DFT results

crystal & space group & theory & result \\
\hline
SnBSe3 & P1, triclinic & r²SCAN+rVV10 shifted to the HSE06 gap & n(589 nm) at 42° from c 3.29; principal refractive index at 589 nm (6° from a) 3.72; principal refractive index at 589 nm (21° from b) 3.55 \\
CuZnV2O7 & C2, monoclinic & r²SCAN shifted to the HSE06 gap & 589 nm index of refraction with vibration direction approximately normal to (100) 1.96; refractive index along the b axis at 589 nm 2.13; n(589 nm) at 7° from c 2.15 \\
Zr2OS3 & C2/m, monoclinic & r²SCAN shifted to the HSE06 gap & principal refractive index at 589 nm (26° from a) 2.89; refractive index along the b axis at 589 nm 3.16; n(589 nm) at 53° from c 3.31 \\
Rb2SrNpO4 & P2/m & r²SCAN shifted to the HSE06 gap & n(589 nm) at 39° from c 1.80; principal refractive index at 589 nm (21° from a) 1.91; refractive index along the b axis at 589 nm 1.94 \\
Bi4MnSe7 & Cm, monoclinic & r²SCAN+rVV10 shifted to the HSE06 gap & n(589 nm) at 29° from c 4.48; index of refraction at 589 nm for light polarized almost perpendicular to the ac-plane 5.33; principal refractive index at 589 nm (15° from a) 5.34 \\
KCuNiF6 & Ima2 & r²SCAN+U shifted to the HSE06 gap & real part of the refractive index for E ∥ a at 589 nm 1.99; refractive index along the b axis at 589 nm 2.19; refractive index along the c axis at 589 nm 2.23 \\
Sc(NO3)3 & P2_1/c, monoclinic & r²SCAN+rVV10 shifted to the HSE06 gap & refractive index along the b axis at 589 nm 1.75; n(589 nm) at 40° from c 1.78; principal refractive index at 589 nm (46° from a) 1.87 \\
C10H12Br2CuN4O2 & P-1 & r²SCAN+rVV10 shifted to the HSE06 gap & 589 nm index of refraction with vibration direction approximately normal to (100) 1.74; n(589 nm) at 42° from c 1.90; principal refractive index at 589 nm (40° from b) 2.01 \\
TlCdHfF7 & Cmcm & r²SCAN shifted to the HSE06 gap & real part of the refractive index for E ∥ a at 589 nm 1.63; refractive index along the b axis at 589 nm 1.64; refractive index along the c axis at 589 nm 1.63 \\
nickel titanium trioxide & P1, triclinic & r²SCAN+U shifted to the HSE06 gap & principal refractive index at 589 nm (36° from a) 2.29; principal refractive index at 589 nm (48° from b) 2.37; n(589 nm) at 47° from c 2.38 \\
MnSnTeO6 & P-31c, trigonal & r²SCAN+U shifted to the HSE06 gap & no(589 nm) 1.99; refractive index along the c axis at 589 nm 1.92 \\
RbInUBr6 & P-31c, trigonal & r²SCAN+U shifted to the HSE06 gap & no(589 nm) 1.90; refractive index along the c axis at 589 nm 1.80 \\